First-principles data

## Cs4NaAg3F12 in I4/mmm
r²SCAN results
net moment: 0.0 μB/atom